First-principles data

| compound | space group | system | functional | remark | result |
|---|---|---|---|---|---|
| In5AlAs2Sb4 | P3m1 | - | PBEsol | - | G_Hill 22.50 GPa; VRH Young's modulus 58.34 GPa; stiffness matrix element C11 81.38 GPa; stiffness matrix element C12 33.52 GPa; stiffness matrix element C13 27.89 GPa; stiffness matrix element C33 88.91 GPa |
| Ba2IrAuN | P4/mmm | - | r²SCAN+rVV10 | - | D(E) averaged from about 0.2 eV below to about 0.2 eV above EF 0.371 states/eV per atom |
| In2Au4SbBi | Fmmm | - | HISS | doubtful: it relaxed to a cell whose proportions differ from the given one's by over 8% | computed electronic band gap 0.0 eV |
| B3PAsSb | P3m1 | +1.6% uniaxial strain along [0001], other dimensions held | sX-LDA | - | computed electronic band gap 0.7 eV |
| MoIn2SbO8 | Cmmm | - | r2SCAN | not the ground state | unit-cell parameter a 6.656 Å; b-axis lattice constant 6.854 Å; lattice parameter c 6.403 Å; theoretical density 6.541 g/cm^3; mean nearest-neighbor separation 1.987 Å |
| Sb4Se4BrCl3 | P3m1 | -3.6% uniaxial strain along [1-100], other dimensions held | r²SCAN0 | - | computed electronic band gap 2.2 eV |
| NaIrTe2 | R3m | - | PBEsol | doubtful | average high-frequency dielectric constant 17.06; static refractive index n(0) averaged over directions 4.130 |
| In2Ga3As4Sb | R3m | -1% biaxial strain in the (0001) plane | r2SCAN | - | cell volume per atom 26 Å^3/atom |
| Sc2InAl2N5 | R3m | - | PBEsol | doubtful: two programs disagree under PBEsol | birefringence Δn (ne − no) -0.061 |
| KZnSb | P63/mmc | - | M06-SX | - | computed direct band gap 1.299 eV |
| KRhF6 | R-3 | at 5 GPa | PBEsol | - | D(E) averaged from about 0.2 eV below to about 0.2 eV above EF 0.733 states/eV per atom; degree of spin polarisation around EF -99.86 %; maximum spin magnetic moment on a single atom 1.004 Bohr magnetons |
| ZnBiP | I212121 | - | LDA | - | cell volume per atom 22 Å^3/atom |
| LiGaO2 | I-42d | - | LDA | - | formation energy per atom -2.2 eV per atom |
| SrTiF6 | R-3m | - | HSE06 | without LO-TO splitting | maximum zone-center phonon frequency (no LO-TO splitting) 637 1/cm |
| CsHgF | P4/nmm | - | PBEsol+D3 | doubtful: the gap is so narrow that the bands may be inverted | electron band mass 0.16 m_0 |
| MoSe3 | Pnma | - | HSE06 | - | computed electronic band gap 0.8 eV |